DFT results

Crystal; Symmetry; Case; Theory; Electronic DOS in a window of about ±0.2 eV centered on the Fermi energy [states/eV per atom]
InHf2C MAX phase; -; at 4 GPa; DFT-PBEsol; 0.241
Ag3AuSn2; P-3m1; on the lattice of Pd3AuSn2; MS0; 0.340